{"formula": "amorphous SiO₂ after drying, with 1.4 free OH/nm² and exposed, strained Si centers", "case": "C atom (bonded to 2 H, O and C) of intact adsorbed BuOH, surface coverage 0.69 nm⁻²", "xc": "HSE06 ΔSCF on r2SCAN+rVV10 geometries", "remark": "not checked against measurements; one small patch, and a learned potential made the glass; the surface is metastable, as it has a lower form", "core-level C 1s binding-energy shift (relative to C bonded to 2 H, O and C in gaseous BuOH) [eV]": 1.20}